According to optB88-vdW, TaIr4Al5 (P4/mmm) has a density of states within about 0.2 eV of the Fermi level of 0.251 states/eV per atom.